{"compound": "rock-salt PbTe", "space_group": "Fm-3m", "system": "+0.75% uniaxial strain along [110]", "method": "GGA-PBEsol", "lowest zone-center optical phonon frequency (negative if imaginary) [cm⁻¹]": 40.47}
{"compound": "VWRuC", "space_group": "P-6m2", "method": "SCAN", "density of states within about 0.2 eV of the Fermi energy [states/eV per atom]": 0.568}